1. ordered Hf$_{0.5}$Zr$_{0.5}$O$_{2}$ (Pc), interstitial N atom ($\mathrm{N_{i}}$), spin-polarized, total moment 1 μB at charge state +2 and 0 μB at charge state +1, not the lowest-energy structure but a metastable one at charge state +1: hybrid DFT (HSE06) (remark: such values missed their lab check) E(q = +2, R$_{eq}$ of q = +1) − E(q = +2, R$_{eq}$ of q = +2) 1.47 eV, S$_{HR}$ in charge state +2, from the geometry of charge state +1 38, ħΩ (charge +2, +2/+1 configuration coordinate) 35 meV, E(q = +1, R$_{eq}$ of q = +2) − E(q = +1, R$_{eq}$ of q = +1) 1.77 eV, S$_{HR}$ in charge state +1, from the geometry of charge state +2 35, ħΩ (charge +1, +2/+1 configuration coordinate) 47 meV
2. α-Al2O3 (R-3c), interstitial W, net spin 1 μB at charge +5 and 0 μB at charge +4: DFT (r2SCAN) (remark: one charge is never the lowest (negative U); the same atoms are lower as another defect; it has rearranged away from the named sites; a lower electronic state was found; an unsure charge correction; such values missed their lab check) E(q = +5, R$_{eq}$ of q = +4) − E(q = +5, R$_{eq}$ of q = +5) 1.79 eV, E(q = +4, R$_{eq}$ of q = +5) − E(q = +4, R$_{eq}$ of q = +4) 1.74 eV